First-principles data

formula & symmetry & functional & result \\
\hline
NbP2Se7 & C2/m & r2SCAN+rVV10 & energy of formation -0.36 eV/atom \\
CaSc5Ni3P3S3 & Cmc21, orthorhombic & DFT-r2SCAN & density 4.21 g/cm³; energy above competing phases 45 meV/atom; cohesive energy 5.29 eV/atom; states at Fermi level 0.37 per eV per atom \\
Cu2Ge2Te3 & R-3m, rhombohedral & r2SCAN+rVV10 & net moment 0.00 μB/atom \\
Na9Li4Fe3Zr3Ti5O27 & P1, triclinic & DFT-r2SCAN & volume 11.0 Å³/atom \\
BiOsTcO6 & P-31c, trigonal & DFT-r2SCAN & bulk modulus 148 GPa \\
Fe2TaAl & P3m1, trigonal & DFT-r2SCAN & bulk modulus 178 GPa \\
Sb3Te5 & I4/mmm, tetragonal & r2SCAN+rVV10 & density 6.66 g/cm³; energy above competing phases 131 meV/atom; cohesive energy 2.60 eV/atom; states at Fermi level 0.38 per eV per atom \\
Mn2Au2Te & Cmcm, orthorhombic & r2SCAN+rVV10 & largest atomic moment 4.26 μB; magnetisation 0.00 T; size of the spin polarisation at Fermi level 0.00 %; lead of parallel spins over the best other order -15 meV per magnetic atom \\
TaNb3V2Se16S2 (001) & Pm, monoclinic & r2SCAN+rVV10 & surface energy 0.31 J/m2 \\
LiScCo2Pd2Sn2 & P4mm, tetragonal & DFT-r2SCAN & computed band gap 0.00 eV \\
Cu3In3Ga2P2S6 & P-42c, tetragonal & AMSET (on r2SCAN's bands) & mobility of electrons in the cell 853.0 cm²/(V s); mobility of holes in the cell 36.2 cm²/(V s) \\
Ga8C & P21/m, monoclinic & DFT-r2SCAN & volume 17.9 Å³/atom \\